{"formula": "B_Si at the Σ5 (310)[001] STGB in diamond-cubic Si", "case": "q = 0, areal solute density of 1 per 0.94 nm²", "xc": "r2SCAN", "remark": "not checked against measurements; a carrier is delocalized, so it depends on the cell's size", "minimum segregation energy over all sites, relative to a substitutional site in bulk Si (negative if bound) [eV]": -0.12}